| formula | symmetry | method | theoretical minimum direct band gap [eV] | ρ [g/cm3] | ΔE vs. competing phases [meV/atom] |
|---|---|---|---|---|---|
| NaYMnWO6 | Pc | HSE06 | 3.29 | 6.28 | 38 |